Simulation summary

| compound | symmetry | method | result |
|---|---|---|---|
| Rb2KCdF5 | P4/mmm | r2SCAN | magnetization M 0.00 Bohr magnetons per atom |
| Be2NH | R-3m | diffusion Monte Carlo on cohesion (with LDA's fixed nodes) | diffusion Monte Carlo cohesive energy 4.24 eV atom⁻¹ |
| ZnMn2Cl6 | Pnnm | r2SCAN+U+rVV10 | maximum local magnetic moment 4.47 μB; magnetization 0.00 T; magnetic energy difference ΔE = E_other − E_FM (lowest-energy other order) -15 meV per magnetic atom |
| HfVGe | P4/nmm | r2SCAN | modulus of rigidity (G) 89 GPa; Young's modulus of elasticity 226 GPa |